- YCuO3 (Pnma, orthorhombic): an independent-particle absorption spectrum (r2SCAN+U+rVV10) photovoltaic efficiency limit for an absorber thickness of 30 nm 8.8 %
- TmCuO3 (Pnma): an independent-particle absorption spectrum (r2SCAN+U+rVV10) photovoltaic efficiency limit for an absorber thickness of 30 nm 25.0 %